With MEAM (force field), we obtain for wurtzite AlN (+2% uniaxial strain along [0001]) an elastic strain energy of 3.204 meV/atom and a uniaxial stress σ (positive in tension) of 5.017 GPa.